PET-OMat-S (machine-learned potential) run on CoCuAl3 (space group #156) finished: frequency of the lowest Γ-point optical mode (negative values denote imaginary frequencies) = 168.0 cm^-1
MACE-MPA-0 (machine-learned potential) run on MnPtFe6 (space group #123) finished: frequency of the lowest Γ-point optical mode (negative values denote imaginary frequencies) = 103.2 cm^-1
MACE-MPA-0 (machine-learned potential) run on Ni3CuAl2 (space group #187) finished: frequency of the lowest Γ-point optical mode (negative values denote imaginary frequencies) = -74.87 cm^-1
DFT-PBEsol run on In3GaH12 (space group R-3m) finished: frequency of the lowest Γ-point optical mode (negative values denote imaginary frequencies) = 41.88 cm^-1
DFT-PBE run on hcp Li finished: frequency of the lowest Γ-point optical mode (negative values denote imaginary frequencies) = 108.4 cm^-1
SevenNet-l3i5 (machine-learned potential) run on Fe2RhCoAl4 (space group #123) finished: frequency of the lowest Γ-point optical mode (negative values denote imaginary frequencies) = 146.0 cm^-1
MACE-MPA-0+D3(BJ) (machine-learned potential) run on La2Ag2Zr3O10 (space group #139) finished: frequency of the lowest Γ-point optical mode (negative values denote imaginary frequencies) = -157.3 cm^-1
DFT-PBE run on GaNbC2 (space group #186), constrained to the GaVC2 lattice finished: frequency of the lowest Γ-point optical mode (negative values denote imaginary frequencies) = 62.93 cm^-1
EAM (force field) run on AgTaW2 (space group #35) finished: frequency of the lowest Γ-point optical mode (negative values denote imaginary frequencies) = 47.81 cm^-1
DFT-PBE run on ScSn2TaO6 (space group #25) finished: frequency of the lowest Γ-point optical mode (negative values denote imaginary frequencies) = -130.8 cm^-1, ⟨ε∞⟩ = 6.120, long-wavelength index of refraction (isotropic average) = 2.474
DFT (LDA) run on Janus SnSSe, biaxially strained by +0.75% in the (0001) plane finished: frequency of the lowest Γ-point optical mode (negative values denote imaginary frequencies) = 149.4 cm^-1
DFT (LDA) run on YSc2In2N5 (space group #44), biaxially strained by +1% in the (001) plane finished: frequency of the lowest Γ-point optical mode (negative values denote imaginary frequencies) = 98.46 cm^-1
EAM (force field) run on Fe8Co5Ni3 (space group P2/m) (remark: doubtful: it relaxed to a cell whose proportions differ from the given one's by over 8%) finished: frequency of the lowest Γ-point optical mode (negative values denote imaginary frequencies) = 70.52 cm^-1
SevenNet-l3i5 (machine-learned potential) run on Co3PtSi8 (space group #65) finished: frequency of the lowest Γ-point optical mode (negative values denote imaginary frequencies) = 60.83 cm^-1
PET-OMat-S (machine-learned potential) run on In3GaP3Sb (space group #25) finished: frequency of the lowest Γ-point optical mode (negative values denote imaginary frequencies) = 42.07 cm^-1
DFT-PBE run on Fe3Al (space group Fm-3m) finished: frequency of the lowest Γ-point optical mode (negative values denote imaginary frequencies) = 204.0 cm^-1
PET-OMAD-S (machine-learned potential) run on W2Se3S, sheet finished: frequency of the lowest Γ-point optical mode (negative values denote imaginary frequencies) = 104.7 cm^-1
DFT (LDA) run on SnTiO2Te (space group #25) finished: frequency of the lowest Γ-point optical mode (negative values denote imaginary frequencies) = -152.9 cm^-1
PET-MAD-S 1.6 (machine-learned potential) run on Ga2CS (space group #156), biaxially strained by +3.6% in the (10-10) plane finished: frequency of the lowest Γ-point optical mode (negative values denote imaginary frequencies) = 109.9 cm^-1
DFT-r2SCAN run on monoclinic CsH2PO4 (space group #11), -1.5% [001] uniaxial strain finished: frequency of the lowest Γ-point optical mode (negative values denote imaginary frequencies) = -767.1 cm^-1, ⟨ε∞⟩ = 2.344, long-wavelength index of refraction (isotropic average) = 1.531 [lab value: unstrained CsH2PO4 (P21/m): refractive index = 1.508 (at 589 nm, least principal value, optical microscopy)]
DFT-PBEsol run on HfGeO4 (space group #123) finished: frequency of the lowest Γ-point optical mode (negative values denote imaginary frequencies) = -551.9 cm^-1
Tersoff (force field) run on wurtzite Si0.5Ge0.5 (space group #186), -3.6% [0001] uniaxial strain finished: frequency of the lowest Γ-point optical mode (negative values denote imaginary frequencies) = 117.1 cm^-1
MACE-MPA-0+D3(BJ) (machine-learned potential) run on Y2ZrO5 (space group #15) finished: frequency of the lowest Γ-point optical mode (negative values denote imaginary frequencies) = 89.85 cm^-1
CHGNet 0.3.0 (machine-learned potential) run on C2Si (space group #156), biaxially strained by -1.2% in the (0001) plane finished: frequency of the lowest Γ-point optical mode (negative values denote imaginary frequencies) = 180.7 cm^-1
PET-OMAD-S (machine-learned potential) run on In2BP3 (space group #156) finished: frequency of the lowest Γ-point optical mode (negative values denote imaginary frequencies) = 44.01 cm^-1
MACE-MPA-0 (machine-learned potential) run on YScInN3 (space group #107) finished: frequency of the lowest Γ-point optical mode (negative values denote imaginary frequencies) = 104.9 cm^-1
SevenNet-l3i5 (machine-learned potential) run on AlIn5P6 (space group #8) finished: frequency of the lowest Γ-point optical mode (negative values denote imaginary frequencies) = 73.25 cm^-1
DFT-PBE run on ScPO4 (space group #82), biaxially strained by +1.6% in the (001) plane finished: frequency of the lowest Γ-point optical mode (negative values denote imaginary frequencies) = 39.93 cm^-1
PET-MAD-S 1.6 (machine-learned potential) run on rock-salt LiCl (space group Fm-3m), +1% uniaxial strain along [111] finished: frequency of the lowest Γ-point optical mode (negative values denote imaginary frequencies) = 184.6 cm^-1
MACE-MPA-0+D3(BJ) (machine-learned potential) run on SnSiO4 (space group I41md) finished: frequency of the lowest Γ-point optical mode (negative values denote imaginary frequencies) = 121.3 cm^-1
MACE-MPA-0 (machine-learned potential) run on Co2NiSi6 (space group #139), +1% [100] uniaxial strain finished: frequency of the lowest Γ-point optical mode (negative values denote imaginary frequencies) = 133.0 cm^-1
PET-OMAD-S (machine-learned potential) run on ordered Mg0.5Zn0.5O (space group #123), -1% [100] uniaxial strain finished: frequency of the lowest Γ-point optical mode (negative values denote imaginary frequencies) = 192.4 cm^-1